Simulation summary

At the r2SCAN+D3(BJ)-ATM level, Te_As (site 2 of 3) in ordered In0.6Ga0.4As (C2, #5) (1 out of 15) shows a calculated largest gap near EF of 0.244 eV and a calculated E_gap (HOMO-LUMO) of 0.000 eV. At the HSE06 level, an Au3In2Bi2(001) slab (C2/m, #12) (11.5 Å thick film) shows a calculated Eg of 0.00 eV. At the optB88-vdW level, Ag2CrBr6 (R-3, #148) shows a lowest Γ-point phonon frequency excluding acoustic modes (imaginary reported as negative) of 34.87 cm⁻¹. At the PBE0 level, V_H[0] (site 1 of 2) in BaH4O2Br2 (C2/c, #15) (36 atoms/cell) shows a calculated E_gap (HOMO-LUMO) of 3.244 eV, a net spin magnetic moment per cell of 1 μ_B and a maximum atom-resolved spin moment of 0.521 μ_B. At the PET-OMat-S (machine-learned potential) level, the (0001) surface of Mn3Ni (P63/mmc) (5.9 Å film) shows a surface energy per unit area of 2.43 J/m2. At the PBEsol level, Ta3NbNi4Pt4 (Pmm2) shows a density of 16.05 g/cm^3, a mean nearest-neighbour distance of 2.644 Å, a lattice constant a of 3.711 Å, a b-axis lattice constant of 8.212 Å, a cell parameter along the c axis of 5.606 Å and a mean bond length at the Nb site for 12-fold coordination of 2.707 Å. At the r2SCAN+D3(BJ) level, Sb_Se (site 6 of 7) in ordered TiPtS0.5Se3.5 (P3m1, #156) (1 out of 21) shows a density of states within about 0.4 eV of the Fermi energy of 0.292 states/eV per atom. At the LDA level, Sn substituting for Ga (site 4 of 4) in Ga7Al3 (P-1) (1 in 28) (remark: doubtful: it includes the strain energy of another functional's geometry) shows an energy of substitution of 0.16 eV. At the PBEsol level, P_O in BaW4O12 (Im-3m, #229) (1 out of 24) shows an energy of substitution of 6.46 eV. At the PET-OMAD-S (machine-learned potential) level, ordered CdPtSi0.75Ge0.25 (Pm, #6) (remark: doubtful: it relaxed to a cell whose proportions differ from the given one's by over 8%) shows a formation energy of -0.41 eV/atom. According to HISS, a (100) film of Ti6RuFe (film thickness ca. 11 Å, Miller indices {110} in the underlying tetragonal lattice, Mn substitution at the outermost Fe positions) has a calculated Eg of 0.00 eV. According to LDA, a Ti2VIr3(110) slab (P4/mmm, #123) (8.0 Å thick film) (remark: doubtful: it includes the strain energy of another functional's geometry) has a surface energy per unit area of 3.03 J/m2. According to HSE06, PdPtGe (I-4m2) has a density of states within about 0.2 eV of the Fermi energy of 0.224 states/eV per atom and an average vF of 11.98 10⁵ m/s. According to HSE06, In3Ga2P5 (I-4m2) has a calculated Eg of 1.74 eV. At the PBEsol level, C substituting for N (site 3 of 4) in Sc7AlN8 (P2/m) (1 in 16) shows an energy of substitution of 4.11 eV. In experiments on Fe (phase not stated), the mean surface energy is 2 J/m² (at elevated temperature). At the r2SCAN level, an A15 iron(001) slab (Pm-3n, #223) (7.2 Å thick film) shows a surface energy per unit area of 2.42 J/m2. At the HSE06 level, a Hf2ZnC(001) slab (Cmcm, #63) (8.9 Å thick film) shows a calculated Eg of 0.00 eV. At the HSE06 level, vanadium at the Zr position in Zr2Ni2GaSb (Fdd2, #43) (1 out of 8) shows a calculated largest gap near EF of 0.683 eV and a calculated E_gap (HOMO-LUMO) of 0.000 eV. According to HSE06, Ta_V (9-fold site) in V3Al (P4/mmm, #123) (Ta doping level: 16.7%) has a density of states within about 0.4 eV of the Fermi energy of 0.514 states/eV per atom. At the HSE06 level, Sb_Si in W2Mo4C5Si (P3m1, #156) (1 out of 4) shows a density of states within about 0.4 eV of the Fermi energy of 0.263 states/eV per atom. At the r2SCAN+D3(BJ)-ATM+SOC level, As_P (site 2 of 5) in SbP5 (Cm, #8) (1 out of 30) (remark: doubtful: it includes the strain energy of another functional's geometry) shows an energy of substitution of -0.01 eV. According to PET-OMat-S (machine-learned potential), Ge_V[0] in V6WGe (Pm-3, #200) (32-atom cell, chemical potentials of the pure elements) has an E_f of 0.21 eV. At the TPSS level, NbVCr4 (F-43m) shows a density of states within about 0.4 eV of the Fermi energy of 1.180 states/eV per atom. At the WC level, cubic BaNbO3 shows a density of states within about 0.4 eV of the Fermi energy of 0.246 states/eV per atom.